Calculated properties

At the HSE06 on r²SCAN+rVV10 geometries level, antipolar orthorhombic (Pbca) ZrO2 with Ga on 12.5% of the cation sites and compensating vacancies on 3.12% of the O sites (clamped to the polar phase's (001) plane at 0% biaxial strain, in its own lowest orientation, one quasi-random Zr28Ga4O62 cell) (remark: not checked against measurements; the polar phase is strongly distorted) shows a HOMO energy relative to the polar Pca2_1 film, anion-aligned of 0.00 eV and an anion-aligned conduction band edge, with the polar Pca21 film's conduction band edge as zero of -0.15 eV.

According to PBEsol on HSE06 geometries, a defect pair of C substituting for O and Al substituting for Hf in ordered Hf$_{0.5}$Zr$_{0.5}$O$_{2}$ (Pc) (polar orthorhombic phase, Hf and Zr in alternate (001) planes, charge 0, spin 1/2, on the O site with 2 Hf and 1 Zr at a mean 2.11 Å, about C1 symmetry, nucleus: Zr with 7 O at 2.03 to 2.78 Å and 1 C at 2.31 Å, 2.31 Å from the atom with the most spin) (remark: the isotropic part lacks core polarization) has a Zr-91 spin-dipolar hyperfine constant A$_{dip}$ (A∥ = A$_{iso}$ + 2A_dip) of -0.87 MHz.

According to DD-PBE0 on HSE06 geometries, an oxygen divacancy in beta-Ga$_{2}$O$_{3}$ (charge +1, spin 1/2, on the O site with 3 Ga at a mean 1.91 Å and the O site with 3 Ga at a mean 1.87 Å, about C1 symmetry, nucleus: Ga with 4 O at 1.83 to 1.91 Å, 5.79 Å from the atom with the most spin) (remark: this charge is never the stable one; the isotropic part lacks core polarization) has an A$_{iso}$(⁶⁹Ga) of 36.1 MHz and a dipolar hyperfine coupling T(⁶⁹Ga) (A∥ = A$_{iso}$ + 2T) of 1.48 MHz.

At the DD-PBE0 on HSE06 geometries level, a defect pair of an O interstitial and Nb substituting for Zr in baddeleyite (ZrO$_{2}$) (charge -2, spin 1/2, about C1 symmetry, nucleus: Zr with 7 O at 2.05 to 2.38 Å, 3.42 Å from the atom with the most spin) shows a site spin magnetisation (Voronoi-cell integration) of 0.004 electrons.